DFT results

KBr (space group Pm-3m) by HSE06 -> computed minimum direct band gap 5.488 eV [lab value: KBr (rock salt, Fm-3m): band gap = 7.4 eV (mostly low-temperature values)]
orthorhombic KInOSe (space group Pmm2, #25) by LDA -> cell volume per atom 24.7 Å³/atom
InGa5PAs5 (space group Cm), -1.5% biaxial strain in the (010) plane by PBE -> computed band gap 0.28 eV
In3GaP2As2 (space group Cm), +0.5% uniaxial strain along [010] by r2SCAN -> unit cell dimension a 13.80 angstrom, lattice parameter b 4.186 angstrom, c lattice constant 7.219 angstrom, mass density 5.063 g/cm³, nearest-neighbor distance averaged over all atoms 2.487 angstrom, d<sub>min</sub>(In–first shell) 2.550 angstrom
cubic TiCo (space group Pm-3m, #221), under 4 GPa by PBEsol -> unit cell dimension a 2.916 angstrom, mass density 7.156 g/cm³, nearest-neighbor distance averaged over all atoms 2.525 angstrom, d<sub>min</sub>(Ti–first shell) 2.525 angstrom, distance from Ti to its farthest first-shell neighbor 2.525 angstrom, ΔV/V -2.034 % [lab value: TiCo (bcc, Pm-3m) at ambient pressure: a = 2.994 Å (298 K)]
cubic NbNiSi (space group F-43m, #216), under biaxial strain of -2.25% in the (111) plane, other dimensions fixed by LDA -> average DOS within approximately ±0.2 eV of the Fermi level 0.851 states/eV per atom, mean carrier speed at the Fermi energy 3.369 10⁵ m/s, strain energy 22.62 meV atom⁻¹, mean in-plane normal stress in the tension-positive convention -11.56 GPa
hexagonal NbRh<sub>6</sub>Ge<sub>6</sub> (space group P6/mmm, #191) by PBEsol -> heat of formation -0.42 eV per atom
cinnabar-type HgTe, under 0.5 GPa by HSE06 -> computed minimum direct band gap 1.230 eV [lab value: HgTe (F-43m) at ambient pressure: band gap = 0.0 eV (300 K)]
tetragonal CsYTi<sub>2</sub>O<sub>6</sub> (space group P4/mmm, #123) by MACE-MPA-0 (machine-learned potential) -> heat of formation -2.98 eV per atom
Cu2CdSiTe4 (space group I-42m), at 4 GPa by PET-OMat-S (machine-learned potential) -> cell volume per atom 26.7 Å³/atom
GeSb2SeTe3 (space group Cm), -3% biaxial strain in the (010) plane by LDA -> cell volume per atom 27.3 Å³/atom
tetragonal PbSnSTe (space group P4/mmm, #123), under 1 GPa by PET-OMat-S (machine-learned potential) -> cell volume per atom 30.0 Å³/atom
hexagonal Cu<sub>5</sub>Sn (space group P-6m2, #187) by PBEsol -> cell volume per atom 13.9 Å³/atom
cubic K2SnBr6 (space group Fm-3m) by PBEsol -> mass density 3.854 g/cm³, nearest-neighbor distance averaged over all atoms 2.858 angstrom, unit cell dimension a 10.52 angstrom, average of the 12 shortest interatomic distances from the K site 3.721 angstrom [lab value: a = 10.5 Å (J1_1 (K2PtCl6 type), diffraction); K2SnBr6 (phase not stated): density = 3.783 g/cm³]
hexagonal Na<sub>3</sub>Sb by PBEsol -> minimum optical phonon frequency ω<sub>min</sub> at the Γ point (imaginary modes negative) 44.65 cm-1
orthorhombic HfNb<sub>3</sub>O<sub>8</sub> (space group Immm, #71), under biaxial strain of -3% in the (001) plane by PBE -> distance from O to its farthest first-shell neighbor 2.128 angstrom, strain component in the direction normal to (001) 1.495 %
trigonal CoNi<sub>2</sub>Si<sub>6</sub> (space group P-3m1, #164), under biaxial strain of +1.5% in the (0001) plane by GFN1-xTB (tight binding) -> cell volume per atom 14.7 Å³/atom
WS2, sheet, -1% biaxial strain in its plane by Stillinger-Weber (force field) (remark: without LO-TO splitting) -> top zone-centre optical mode 486 cm-1
SnSiGe8C2 (space group Cm), +1.6% biaxial strain in the (010) plane, other dimensions held by r2SCAN+rVV10 -> average DOS within approximately ±0.4 eV of the Fermi level 0.084 states/eV per atom
Ag2NiSn (space group Fm-3m) by r2SCAN -> cell volume per atom 16.8 Å³/atom
tetragonal NaCoFeF<sub>6</sub> (space group P4<sub>2</sub>nm, #102) by PBE+U -> largest local magnetic moment (spin contribution) 4.420 μ_B
orthorhombic MnTa<sub>2</sub>NbO<sub>8</sub> (space group Imm2, #44) by r2SCAN (remark: not the ground state) -> magnetization M 0.33 Bohr magnetons per atom
BiFe2AlO6 (space group R3), -0.8% biaxial strain in the (0001) plane by PBE -> magnetization M 0.00 Bohr magnetons per atom
Hf2TiN3 (space group I4/mmm) by PBE -> unit cell dimension a 3.151 angstrom, c lattice constant 13.44 angstrom, mass density 11.12 g/cm³, nearest-neighbor distance averaged over all atoms 2.186 angstrom, d<sub>min</sub>(Hf–first shell) 2.142 angstrom, distance from Hf to its farthest first-shell neighbor 2.327 angstrom